Calculated properties

| Compound | Symmetry | Case | Functional | Surface energy [J/m^2] |
|---|---|---|---|---|
| ilmenite-type MgSnO3 | R-3 | (10-17) surface | r2SCAN+rVV10 | 1.42 |